compound	symmetry	theory	result
ZnCa3Se4	#221	PBEsol	volume 23.9 Å³/atom
Ga2InLuO6	#164	PBE	electron effective mass 0.25 m_e